| Crystal | Symmetry | System | Functional | Remark | Result |
|---|---|---|---|---|---|
| YScAl6 | P-6m2 | - | MGGAC | - | density of states within about 0.2 eV of the Fermi energy 0.355 states/eV per atom |
| CoPd5 | P-62m | - | DFT-LDA | - | density of states within about 0.2 eV of the Fermi energy 1.443 states/eV per atom; spin polarization around the Fermi energy -68.22 %; maximum site-projected spin moment 2.101 μB |
| gray antimony (Sb) | - | +3% (10-10) biaxial strain | r2SCAN meta-GGA | - | density of states within about 0.2 eV of the Fermi energy 0.078 states/eV per atom; elastic strain energy 9.170 meV atom⁻¹; average in-plane normal stress (+ tensile, − compressive) 1.487 GPa |
| Al3BN2P2 | P3m1 | - | r2SCAN+SOC | - | density of states within about 0.2 eV of the Fermi energy 0.035 states/eV per atom |
| HfW5Ga2 | P-4m2 | - | SOGGA | doubtful | density of states within about 0.2 eV of the Fermi energy 0.418 states/eV per atom |
| Nb4AlSiN2 | P-6m2 | - | r2SCAN+rVV10 | - | density of states within about 0.2 eV of the Fermi energy 0.381 states/eV per atom |
| Y3TiN4 | Cmmm | in the unit cell of Y3ZrN4 | WC | - | density of states within about 0.2 eV of the Fermi energy 0.211 states/eV per atom |
| ZnIrF6 | R-3 | - | WC | - | density of states within about 0.2 eV of the Fermi energy 0.834 states/eV per atom; spin polarization around the Fermi energy -95.26 %; maximum site-projected spin moment 0.657 μB |
| MgAuZn2 | P4/mmm | - | LDA+SOC | - | density of states within about 0.2 eV of the Fermi energy 0.276 states/eV per atom; Fermi velocity averaged over the Fermi surface 11.72 10⁵ m/s |
| WCu2Ag | P4/mmm | - | DFT-LDA | - | density of states within about 0.2 eV of the Fermi energy 0.565 states/eV per atom; Fermi velocity averaged over the Fermi surface 4.781 10⁵ m/s |
| cubic Mn2FeGa | - | -3% (001) biaxial strain | HSE12 | - | density of states within about 0.2 eV of the Fermi energy 0.297 states/eV per atom; spin polarization around the Fermi energy -35.39 %; maximum site-projected spin moment 4.424 μB |
| Sc2PdAg | Fm-3m | - | DFT (PBEsol) | - | density of states within about 0.2 eV of the Fermi energy 0.801 states/eV per atom; Fermi velocity averaged over the Fermi surface 4.747 10⁵ m/s; polycrystalline shear modulus in the Voigt-Reuss-Hill approximation 35.07 GPa; Young's modulus (Voigt–Reuss–Hill average) 94.90 GPa; elastic tensor component C11 143.4 GPa; elastic tensor component C12 89.79 GPa |
| Sc2Ni2Ge | Immm | +1% (010) biaxial strain | AM05 | - | density of states within about 0.2 eV of the Fermi energy 0.777 states/eV per atom |
| TaC | P-62m | - | r2SCAN meta-GGA | - | density of states within about 0.2 eV of the Fermi energy 0.553 states/eV per atom |
| Mg3Sc2Ru | P4/mmm | - | HSE06 hybrid DFT | - | density of states within about 0.2 eV of the Fermi energy 0.361 states/eV per atom |
| BiSe | Fm-3m | - | MGGAC | - | density of states within about 0.2 eV of the Fermi energy 0.801 states/eV per atom; Fermi velocity averaged over the Fermi surface 8.889 10⁵ m/s |
| WC-type MoN | P-6m2 | - | vdW-DF2 | - | density of states within about 0.2 eV of the Fermi energy 0.652 states/eV per atom; Fermi velocity averaged over the Fermi surface 5.409 10⁵ m/s |
| TiRu2 | Fd-3m | - | LDA (VWN) | - | density of states within about 0.2 eV of the Fermi energy 1.235 states/eV per atom |
| Ti3IrAgIn3 | P-6 | - | DFT (PBEsol) | doubtful: the average over energy may be far from the value at the Fermi level itself, and can even change the other way | density of states within about 0.2 eV of the Fermi energy 0.814 states/eV per atom |
| Ni2CuZn5 | I4/mmm | - | DFT-LDA | - | density of states within about 0.2 eV of the Fermi energy 0.383 states/eV per atom |
| Y2Au2Sn | Immm | in the unit cell of Y2Pt2Sn | DFT (PBEsol) | - | density of states within about 0.2 eV of the Fermi energy 0.693 states/eV per atom; free-carrier plasma energy averaged over all directions 4.114 eV; ⟨ρλ⟩ (orientational average) 14.82 10⁻¹⁶ Ω m² |
| Ta3Cr | P4/mmm | ε_biax = +2% in the (100) plane, all other strains zero | HSE06 hybrid DFT | - | density of states within about 0.2 eV of the Fermi energy 0.873 states/eV per atom; Fermi velocity averaged over the Fermi surface 4.618 10⁵ m/s; elastic strain energy 18.19 meV atom⁻¹; average in-plane normal stress (+ tensile, − compressive) 8.604 GPa |
| B2 RuAl | Pm-3m | -0.75% biaxial strain in the (110) plane | DFT-LDA | - | density of states within about 0.2 eV of the Fermi energy 0.746 states/eV per atom; Fermi velocity averaged over the Fermi surface 5.858 10⁵ m/s; elastic strain energy 2.167 meV atom⁻¹; average in-plane normal stress (+ tensile, − compressive) -3.454 GPa |
| ZrPt2 | Immm | - | HSEsol | - | density of states within about 0.2 eV of the Fermi energy 0.414 states/eV per atom; Fermi velocity averaged over the Fermi surface 4.865 10⁵ m/s |